According to r2SCAN+rVV10, Hf₂MnFeIr₂Al₂ (space group P4̄m2, No. 115) has an average DOS within approximately ±0.2 eV of the Fermi level of 0.431 states/eV per atom, a spin polarization near the Fermi level of 26.80 % and a maximum site-projected spin moment of 3.852 μB.
According to PBEsol, Ru₄PtRh₃Co₆ (space group Pm, No. 6) has a magnetic moment of 0.8 Bohr magnetons per atom.
According to PBEsol, Ta2CoNiSi2 (space group R-3m) has a volume of 15 Å³ per atom.
According to SG4, Pb₂Hg₃SeTe₄ (space group I4mm, No. 107) has an average DOS within approximately ±0.2 eV of the Fermi level of 0.400 states/eV per atom.
According to HSE06, Rb₂PbBr₂I₂ (space group I4/mmm, No. 139) has an effective mass of electrons of 0.26 m_e.
According to PET-OMat-S (machine-learned potential), RuMo2Si2 (space group C2/m) has a compression modulus of 218 GPa.
At the r2SCAN level, Ge₂CdS₂Te (space group P3̄m1, No. 164) shows a volume of 22 Å³ per atom.
At the TM level, Ti₈Co₆PdPt (space group P2/m, No. 10) shows an average DOS within approximately ±0.4 eV of the Fermi level of 1.002 states/eV per atom, a spin polarization near the Fermi level of 26.20 % and a maximum site-projected spin moment of 1.301 μB.
At the PBEsol level, Sc3Pd2Ga4 (space group P-6) shows a volume of 17 Å³ per atom.
According to r2SCAN, Sc₂Pt₂Ge₃ (space group Cmcm, No. 63) has an average DOS within approximately ±0.4 eV of the Fermi level of 0.378 states/eV per atom.
At the PBEsol level, AuZnGa2 (space group Cmcm) shows a compression modulus of 90 GPa.
According to LDA, V3Co (space group Pm-3n) has an average DOS within approximately ±0.2 eV of the Fermi level of 0.812 states/eV per atom.
According to r2SCAN, In₄AlN₄As (space group R3m, No. 160) (under uniaxial strain of +2.4% in the [0001] direction, other dimensions fixed) has a mean NN distance of 2.148 Å, a shortest Al nearest-neighbour distance of 1.882 Å and a longest Al bond length in the first coordination shell of 2.120 Å.
At the r2SCAN+rVV10 level, Na₂Li₂MgZnTe₄ (space group Cm, No. 8) (+1.2% [010] uniaxial strain) shows a hole effective mass (harmonic mean over directions) of 0.584 m_e, a strain energy per atom of 0.552 meV atom⁻¹ and an applied uniaxial stress (σ > 0 for tension) of 0.548 GPa.
According to GLLB-SC, Si₃GeC₂ (space group Cmc2₁, No. 36) has a hole effective mass (harmonic mean over directions) of 0.663 m_e.
According to HSE06, Zr₂FeSi₃ (space group P6₃/mmc, No. 194) has an average DOS within approximately ±0.4 eV of the Fermi level of 0.488 states/eV per atom.